monoclinic Nd2Ti2O7 (P21) was studied in HSEsol, where its clamped-ion dielectric permittivity ε(∞) equals 4.74.

Within revPBE+D3, perovskite ErFeO3 is found to have a clamped-ion dielectric permittivity ε(∞) of 11.4.